DFT results

intermetallic ZrNbGa (I4/mmm); DFT-r2SCAN; bulk modulus B0: 139 GPa
ScRhF6 (R-3); DFT-r2SCAN; bulk modulus B0: 27 GPa
ordered CaSe₀.₇₅S₀.₂₅ (P4/mmm); r²SCAN+rVV10; bulk modulus B0: 56 GPa
Ga2 O12 Se3 (R-3); DFT-r2SCAN; bulk modulus B0: 58 GPa